* aluminum nitride (AlN) (P6_3mc), N knock-on, 192-atom wurtzite supercell at 0 K, primary knock-on atom bound to 4 Al, impulse approx. 3° from [10-10] and 59° from aiming at a bonded neighbour, launch line offset 0.5 Å from the Al atom 3.6 Å ahead: r²SCAN molecular dynamics peak kinetic energy of any non-PKA atom (11.9 eV recoil) 1.1 eV, peak kinetic energy of any non-PKA atom (14.3 eV recoil) 2.0 eV, peak kinetic energy of any non-PKA atom (15.7 eV recoil) 0.8 eV, peak kinetic energy of any non-PKA atom (17.2 eV recoil) 1.3 eV
* alumina (Al2O3), O knock-on, corundum phase, site bonded to 4 aluminum atoms, 190-atom box at 0 K, knock-on in the [-0.77 -0.23 1 0.05] direction, 53° from head-on with a bonded neighbor, initial line of flight missing the oxygen atom 2.5 Å ahead by 0.6 Å: r²SCAN molecular dynamics peak kinetic energy of any non-PKA atom (11.9 eV recoil) 2.6 eV, peak kinetic energy of any non-PKA atom (14.3 eV recoil) 3.3 eV, peak kinetic energy of any non-PKA atom (17.2 eV recoil) 4.2 eV, peak kinetic energy of any non-PKA atom (20.6 eV recoil) 4.9 eV, peak kinetic energy of any non-PKA atom (22.6 eV recoil) 5.0 eV, peak kinetic energy of any non-PKA atom (24.8 eV recoil) 4.9 eV
* silicon (Si) (Fd-3m), Si knock-on, PKA coordinated by 4 Si, 144-atom supercell, 0 K, recoil direction [1 -0.62 0.12], 43° from the direction to a bonded neighbor, impact parameter 1.0 Å with the Si atom 3.7 Å ahead: r²SCAN molecular dynamics peak kinetic energy of any non-PKA atom (6.91 eV recoil) 2.7 eV, peak kinetic energy of any non-PKA atom (8.29 eV recoil) 2.0 eV, peak kinetic energy of any non-PKA atom (9.95 eV recoil) 2.2 eV, peak kinetic energy of any non-PKA atom (11.9 eV recoil) 3.1 eV, peak kinetic energy of any non-PKA atom (14.3 eV recoil) 3.0 eV, peak kinetic energy of any non-PKA atom (15.7 eV recoil) 3.4 eV
* ordered Si0.5Ge0.5 (F-43m), Si knock-on, PKA bonded to 4 Ge, 144-atom supercell, 0 K, recoil along [0.27 -0.77 1], 48° from the direction to a bonded neighbor, impact parameter 1.0 Å relative to the Si atom 3.8 Å ahead: r²SCAN molecular dynamics peak kinetic energy of any non-PKA atom (6.91 eV recoil) 2.3 eV, peak kinetic energy of any non-PKA atom (8.29 eV recoil) 2.6 eV, peak kinetic energy of any non-PKA atom (9.95 eV recoil) 1.9 eV, peak kinetic energy of any non-PKA atom (10.9 eV recoil) 1.1 eV, peak kinetic energy of any non-PKA atom (11.9 eV recoil) 0.8 eV